DFT results

Compound & Space group & System & Theory & Remark & Result \\
\hline
Mn2 Nb3 Ru1 & P4/mmm & tungsten at the niobium position (W_Nb) (next to 8 Mn and 6 Nb), site fraction 1/12 & HSE06 & - & mean density of states in a window of roughly ±0.4 eV centred on EF 0.439 states/eV per atom \\
C2 Sb1 Sc3 & P63/mmc & neutral antimony vacancy (V_Sb), simulation box of 36 atoms & r2SCAN+rVV10 & doubtful: the average over energy may be far from the value at the Fermi level itself, and can even change the other way & mean density of states in a window of roughly ±0.4 eV centred on EF 0.508 states/eV per atom \\
C1 Hf6 N6 Zr1 & Cm & sulfur at the nitrogen position (S_N) (site 2 of 6), site fraction 1/18 & GGA-PBEsol & - & mean density of states in a window of roughly ±0.4 eV centred on EF 0.285 states/eV per atom \\
4Hb-TaS2 & P63/mmc & Rh substituting for Ta (site 1 of 2), 1 in 12 & rVV10 & - & mean density of states in a window of roughly ±0.4 eV centred on EF 0.513 states/eV per atom \\
Co1 Cu7 & P4/mmm & - & N12 & - & mean density of states in a window of roughly ±0.4 eV centred on EF 0.641 states/eV per atom; degree of spin polarisation around EF -49.94 %; largest local spin magnetic moment μ_spin 1.055 Bohr magnetons \\
In1 Ru2 Y3 & P4/mmm & lead at the indium position (Pb_In), site fraction 1/4 & OFR2 & - & mean density of states in a window of roughly ±0.4 eV centred on EF 0.525 states/eV per atom \\
Al1 Nb3 V8 & P3m1 & neutral antisite aluminum on the niobium sublattice (Al_Nb) (next to 4 Nb and 12 V), simulation box of 36 atoms & GGA-PBEsol & - & mean density of states in a window of roughly ±0.4 eV centred on EF 1.170 states/eV per atom \\
In4 Ir2 Y5 & Pbam & neutral antisite indium on the iridium sublattice (In_Ir), simulation box of 44 atoms & GGA-PBEsol & - & mean density of states in a window of roughly ±0.4 eV centred on EF 0.571 states/eV per atom \\
V2MoB4 & Immm & - & HSE12s & - & mean density of states in a window of roughly ±0.4 eV centred on EF 0.313 states/eV per atom \\
Ag2 Ba1 In1 Se4 & I-42m & - & r2SCAN+SOC & doubtful: the average over energy may be far from the value at the Fermi level itself, and can even change the other way & mean density of states in a window of roughly ±0.4 eV centred on EF 0.277 states/eV per atom \\
Ca2 Ni3 P4 & P-4m2 & neutral nickel vacancy (V_Ni) (site 3 of 3), simulation box of 36 atoms & LDA & - & mean density of states in a window of roughly ±0.4 eV centred on EF 0.490 states/eV per atom \\
N5 Sc8 & R-3m & - & r²SCAN & - & mean density of states in a window of roughly ±0.4 eV centred on EF 0.423 states/eV per atom \\
UIn3 & Pm-3m & Si substituting for In, 1 in 24 & r²SCAN & - & mean density of states in a window of roughly ±0.4 eV centred on EF 0.530 states/eV per atom; net spin magnetisation per cell 0.000 Bohr magnetons \\
Ir2 Ni1 Sc3 Sn3 & P-62m & indium at the tin position (In_Sn), 16.7% In doping & r2SCAN+rVV10 & - & mean density of states in a window of roughly ±0.4 eV centred on EF 0.377 states/eV per atom \\
Cd1 Hf5 Si4 & Imma & long dopant–dopant distance & HISS & - & mean density of states in a window of roughly ±0.4 eV centred on EF 0.390 states/eV per atom \\
Al3 C3 Gd1 & P63/mmc & - & GGA-PBEsol & - & mean density of states in a window of roughly ±0.4 eV centred on EF 0.068 states/eV per atom; degree of spin polarisation around EF 55.37 %; largest local spin magnetic moment μ_spin 6.901 Bohr magnetons \\